Calculated properties

weberite-type Gd3NbO7 in C222_1
functional: PBEsol
largest Gd–ligand distance in the first coordination shell: 2.466 Å